HSE06 gives BeZn$_3$S$_2$Se$_2$ (No. 35) (+1% (001) biaxial strain, out-of-plane dimension fixed) a computed lowest direct bandgap of 3.196 eV.

HSE06 gives ordered Cd$_{0.125}$Zn$_{0.875}$Se$_{0.25}$Te$_{0.75}$ (No. 25) (+1.6% (010) biaxial strain, out-of-plane dimension fixed) a computed lowest direct bandgap of 1.768 eV.

LDA gives CdZn2S2Se (Cmc21) a computed lowest direct bandgap of 1.256 eV.

QSGW predicts that GaAlS$_2$Se (No. 8) (biaxial ε$_∥$ = +1%, (100) plane) has a computed lowest direct bandgap of 4.049 eV.

PBEsol predicts that MgTiN$_2$ (No. 166) has a computed lowest direct bandgap of 1.437 eV.

HSE06 predicts that In3AsS3 (Cm) (+1.5% uniaxial strain along [001]) has a computed lowest direct bandgap of 1.174 eV, a strain energy of 0.984 meV/atom and an axial stress under uniaxial loading (tensile positive) of 0.747 GPa.

HISS+SOC gives ordered Ga$_{0.5}$Al$_{0.5}$As$_{0.5}$Sb$_{0.5}$ (No. 160) a computed lowest direct bandgap of 0.441 eV.

HISS+SOC predicts that ordered MoS$_{1.25}$Se$_{0.75}$ (No. 8) has a computed lowest direct bandgap of 1.649 eV.

r2SCAN-L predicts that GeS$_2$ (germanium disulfide) (No. 92) has a computed lowest direct bandgap of 2.345 eV.

r2SCAN+rVV10 predicts that MgB$_2$GeO$_6$ (No. 148) has a computed lowest direct bandgap of 5.457 eV.

optB88-vdW gives K$_2$LiIrCl$_6$ (No. 87) a computed lowest direct bandgap of 1.776 eV.

AM05 gives zinc-blende Si$_{0.5}$Ge$_{0.5}$ (No. 216) a computed lowest direct bandgap of 1.552 eV.

SCAN+rVV10 predicts that OsGa$_3$ (No. 136) (biaxial ε$_∥$ = +1.2%, (001) plane) has a computed lowest direct bandgap of 1.079 eV.

B3LYP predicts that Pb$_3$S$_2$Se (No. 164) has a computed lowest direct bandgap of 1.337 eV.

HSE06 predicts that LiNbO3-type zinc metagermanate (No. 161) (under uniaxial strain of -1% in the [11-20] direction) has a computed lowest direct bandgap of 3.701 eV.

PBEsol predicts that Ga$_3$PAs$_2$ (No. 119) has a computed lowest direct bandgap of 0.836 eV.